crystal  space group  system  theory  calculated VBM–CBM gap [eV]
Na10TaW2SbS16  I-4  -  r2SCAN  1.99
Os18Ti12Ge6H  C2/m  no spin  r2SCAN  0.00